crystal  symmetry  functional  enthalpy of formation [eV/atom]
Cu2GaAlSe4  I-42m  MACE-MPA-0 (machine-learned potential)  -0.56